Simulation summary

| compound | space group | case | functional | remark | result |
|---|---|---|---|---|---|
| tetragonal (P42/nmc) HfO2 doped with 12.5 cation% Si clustered on neighboring cation sites | - | stress-free, Hf28Si4O64 cell | HSE06 on r²SCAN+rVV10 geometries | the same calculation in r2SCAN+rVV10 missed its lab check; the monoclinic phase is strongly distorted; the tetragonal cell is distorted, and is tetragonal only on average | ΔE relative to the monoclinic phase 10.9 meV per formula unit |
| reaction [Si(C2H3O2)(OH)4]⁻ + C2H4O2 ⇌ [Si(C2H3O2)2(OH)3]⁻ + H2O in aqueous solution | - | ligand, in any protonation state: acetate | ωB97M-V/C-PCM//B3LYP-D4 with no outer waters | not checked against measurements, and ωB97M-V/SMD's mean absolute error on binding constants is 8.1 log units | logarithmic equilibrium constant log K at 25 °C 1.6 |
| NiAl | Pm-3m | slip by [001] on (110), under 3% compressive strain along the plane's normal, counting the work against that constant stress | RPBE on r²SCAN geometries | not checked against measurements | γus (normal and lateral relaxation) 816 mJ/m² |
| TMIn adsorbed on the clean Ir(111) surface | - | coverage 0.98 per nm², reacted: split into InCH3 (on Ir) and 2 × CH3 (on Ir), 2 In-C bonds opened | rev-vdW-DF2 | - | d_min(In_ads-Ir_surf) 2.68 Å |